LaPdGaSi [Cmcm] by MACE-MPA-0 (machine-learned potential) → GH 34.00 GPa, Young's modulus (Voigt–Reuss–Hill average) 89.78 GPa, polycrystalline Poisson's ratio ν (Hill average) 0.320, longitudinal sound speed in the polycrystalline material 4.345 km s⁻¹, transverse elastic wave velocity in the polycrystal 2.235 km s⁻¹, Debye temperature derived from elastic moduli 270.4 K
MnGa₂Al₆ [P-62m], ordered P-62m structure with 0% unlike-atom pairs by r2SCAN meta-GGA → volume per atom 15.4 A^3/atom
LuCoGa5 [P4/mmm], +1.6% uniaxial strain along [110] by MACE-MPA-0 (machine-learned potential) → energy difference ΔE with respect to the unstrained lattice 1.547 meV atom⁻¹, σ (uniaxial, tension positive) 1.817 GPa
ZrVSnS₆ [P3m1] by r2SCAN0 → maximum local spin moment 1.246 μ_B
AuAgBr5 [C2/m] by HSE06 hybrid DFT → theoretical band gap Eg 0.00 eV
ordered Si₂.₅Ge₀.₅P₄ [Cc] by DFT (PBEsol) → formation energy 0.01 eV per atom
SrMoS₃ [Pm-3m], pressure: 3 GPa by BEEF-vdW → volume per atom 21.2 A^3/atom
PdPt₃Si₄ [Cm] by r2SCAN meta-GGA → formation energy -0.65 eV per atom
Ag₃CuAl₄Te₈ [P-4] by PET-OMat-S+D3(BJ) (machine-learned potential) → formation energy -0.26 eV per atom
Na₂PbHfSe₄ [P2/m] by SCAN+rVV10 → volume per atom 24.8 A^3/atom
K₄NiPdS₄ [C2/m] by DFT (PBEsol) → volume per atom 22.8 A^3/atom
BaNa2GeSSe3 [Cm] by HSE06 hybrid DFT → theoretical band gap Eg 2.80 eV